Calculated properties

AuAl (Pnma)
functional: DFT-r2SCAN
min. optical phonon freq. at Γ (imag. as negative): 44.39 cm⁻¹

Mg2Zn3S4Te (R3m), +1.5% biaxial strain in the (0001) plane, other dimensions held
functional: SevenNet-0 (machine-learned potential)
min. optical phonon freq. at Γ (imag. as negative): 19.37 cm⁻¹